* MgZnAl4O8 (#216), +1.5% biaxial strain in the (001) plane: rigid-ion Morse (force field) average volume per atom 9.4 Å^3/atom
* ScInGa2O6 (#156): SevenNet-0 (machine-learned potential) G_VRH 47.89 GPa, aggregate Young's modulus Y (VRH) 131.0 GPa, single-crystal elastic constant C11 236.2 GPa, single-crystal elastic constant C12 177.5 GPa, single-crystal elastic constant C13 100.3 GPa, single-crystal elastic constant C33 258.6 GPa
* Ge2SSe (P21/m), +1.2% biaxial strain in the (001) plane: DFT (LDA) effective mass of electrons 0.22 mₑ
* TaW2Mo (C2/c): PET-OMat-S (machine-learned potential) speed of sound (shear waves, polycrystal) 2.501 km s⁻¹, θ_D from elastic constants 327.8 K
* Ba4HfZrTi2O12 (I4/mmm), -0.5% biaxial strain in the (001) plane: DFT-PBEsol unit-cell parameter a 8.095 Å, cell length c 8.227 Å, mass density 6.818 g/cm3, avg. NN distance r_NN 2.170 Å, distance from zirconium to the closest atom in its first coordination shell 2.067 Å, maximum first-shell Zr–neighbour separation r_max 2.089 Å
* Al3InP4 (#215), -0.5% uniaxial strain along [001]: PBE+D3(BJ) average volume per atom 21.7 Å^3/atom
* wurtzite beryllium telluride, +1.5% uniaxial strain along [11-20]: DFT-PBEsol average volume per atom 22.3 Å^3/atom
* Al3AsSb2 (#44), -2% biaxial strain in the (001) plane: DFT-PBE maximum first-shell Sb–neighbour separation r_max 2.674 Å, out-of-plane strain ε_⊥ for the (001) orientation 1.869 %
* BaSb2 (#11): PBE+D3(BJ) average volume per atom 34.2 Å^3/atom
* Ge3Sn (#115): PET-OMAD-S (machine-learned potential) bulk elastic modulus 55 GPa
* GeTiO4 (#4): DFT-PBEsol calculated energy band gap 3.87 eV
* calcite-type GaBO3 (R-3c): HSE06@PBE calculated energy band gap 6.04 eV
* ScVC2 (#166): DFT-PBEsol DOS within ~0.2 eV of E_F 0.223 states/eV per atom, mean carrier speed at the Fermi energy 4.011 10⁵ m/s
* CsGeBrI2 (#123): DFT-PBEsol single-crystal elastic constant C33 53.75 GPa, single-crystal elastic constant C44 10.56 GPa, Poisson's ratio (Voigt–Reuss–Hill average) 0.259, polycrystalline longitudinal sound velocity 2.949 km s⁻¹, speed of sound (shear waves, polycrystal) 1.683 km s⁻¹, θ_D from elastic constants 165.9 K
* WMoS4, free-standing 2D crystal: DFT-PBE calculated minimum direct energy gap 1.816 eV
* Al6PAs2Sb3 (#156), +0.75% biaxial strain in the (0001) plane: PET-OMat-S (machine-learned potential) average volume per atom 26.6 Å^3/atom